DFT results

At the rev-vdW-DF2//r2SCAN+rVV10 level, RuAl (110) surface, bare before adsorption, with 1.0 × 10¹⁴ F atoms/cm² adsorbed (1.00 nm² cell) (remark: r2SCAN+rVV10 missed its lab check on level shifts; r2SCAN+rVV10's magnetism here may be an artefact) shows a work function Φ of 5.07 eV and a modification-induced work function change, ΔΦ of 0.14 eV. According to ωB97X-D3(BJ), gaseous ZnEt(OH)⁻ (doublet, anion of: ethyl(hydroxo)zinc) (remark: the ion is at best metastable) has a zero-point vibrational energy of 2.070 eV.